Calculated properties

At the LDA level, Ga6P5Sb in Cm (remark: doubtful: it includes the strain energy of another functional's geometry) shows an enthalpy of formation of -0.2 eV/atom. According to r2SCAN, PbSnSe2 in P4/nmm (remark: doubtful: it includes the strain energy of another functional's geometry) has an enthalpy of formation of -0.5 eV/atom. At the vdW-DF3-opt2 level, NbW3Pt2Al6 in R3m shows an enthalpy of formation of -0.4 eV/atom. At the r2SCAN level, CaYO2Cl in C2/m shows an enthalpy of formation of -3.4 eV/atom. At the r2SCAN level, ordered Hg0.4Zn0.6Se0.8Te0.2 in Imm2 shows an enthalpy of formation of -0.5 eV/atom. According to SevenNet-0 (machine-learned potential), Ag2TiTe3 in Cmc21 has an enthalpy of formation of -0.3 eV/atom. According to PBEsol, Ti4CuTe8 in F-43m has an enthalpy of formation of -0.6 eV/atom. According to PBEsol, YZn4Ga2 in Cmmm has an enthalpy of formation of -0.3 eV/atom. According to r2SCAN, Ge5Se5S in Cm (remark: doubtful: it includes the strain energy of another functional's geometry) has an enthalpy of formation of -0.1 eV/atom. According to r2SCAN, Zr2CoGe in Pmc21 has an enthalpy of formation of -0.6 eV/atom. At the HSE06 level, K3Sb2 in C2/c (remark: doubtful: it includes the strain energy of another functional's geometry) shows an enthalpy of formation of -0.4 eV/atom. According to r2SCAN+D3(BJ), ordered In0.8Al0.2P0.8Sb0.2 in Cm (remark: doubtful: it includes the strain energy of another functional's geometry) has an enthalpy of formation of -0.3 eV/atom. According to r2SCAN, Zn5CdBe2S4Te4 in Cm has an enthalpy of formation of -0.7 eV/atom. According to vdW-DF2, ordered Sn2.5Si0.5C in Pm (remark: doubtful: it includes the strain energy of another functional's geometry) has an enthalpy of formation of 0.7 eV/atom. According to MS-PBEl, MoSi3C4 in Cm (remark: doubtful: it includes the strain energy of another functional's geometry) has an enthalpy of formation of 0.2 eV/atom. According to PET-OMat-S (machine-learned potential), CaYPt2 in P4/mmm has an enthalpy of formation of -1.1 eV/atom.